| compound | space group | system | theory | work function [eV] |
|---|---|---|---|---|
| Cu2Ga8Sr(103) slab | I4/mmm | - | DFT (r2SCAN) | 3.5 |
| Ba3O2Rb(130) slab | Cmcm | - | DFT (r2SCAN) | 2.3 |
| GeRh2(210) slab | Fm-3m | - | DFT (r2SCAN) | 4.9 |
| Sc7As5Te2 | R-3m | (01-18) surface | DFT (PBEsol) | 3.2 |